Computed values

r²SCAN run on Ag1 Ni1 Rh2 Sc4 (R-3m) finished: Sc 3d partial density of states at the Fermi level per eV per Sc atom = 0.50, Ni 3d partial density of states at the Fermi level per eV per Ni atom = 0.41, Rh 4d partial density of states at the Fermi level per eV per Rh atom = 0.39, Ag 4d partial density of states at the Fermi level per eV per Ag atom = 0.079
r²SCAN run on Sc2AgAu2 (P4/mbm) finished: reflectivity (450 nm) = 48 %, reflectivity (550 nm) = 50 %, reflectivity (633 nm) = 55 %, reflectivity (650 nm) = 57 %
r²SCAN run on Pr2RuOsP2O2 (P-4m2) finished: shortest Os–P distance = 2.33 angstrom, shortest Ru–P distance = 2.33 angstrom, shortest Pr–O distance = 2.35 angstrom
r2SCAN+rVV10 run on Ba4 Bi2 N1 (I4/mmm) finished: formation enthalpy = -1.0 eV per atom
r2SCAN+rVV10 run on Ba4 I6 O1 (P63mc) finished: m_h* (ab plane) = 9.5 mₑ, effective mass of holes in the c direction = 6.3 mₑ
r²SCAN run on Cu6 Nb1 S8 Ti1 (P-4m2) finished: mean atoms-in-molecules (AIM) charge on Cu = 0.51 e, mean atoms-in-molecules (AIM) charge on Ti = 1.66 e, mean atoms-in-molecules (AIM) charge on Nb = 1.72 e, mean atoms-in-molecules (AIM) charge on S = -0.81 e
r²SCAN run on Li3CmS3 (R-3) finished: shortest Li–S distance = 2.44 angstrom, closest curium–sulfur separation = 2.79 angstrom
r²SCAN run on G-phase Zr6Co7Al16 (remark: metallic, and in good metals electrons carry most of the heat) finished: Pugh's ratio B/G = 1.38, speed of sound (longitudinal) = 7.12 km s⁻¹, transverse speed of sound = 4.33 km s⁻¹, Debye sound velocity v_D = 4.78 km s⁻¹, Debye temperature (Θ_D) = 578 K, κ_L,min = 1.4 W/m·K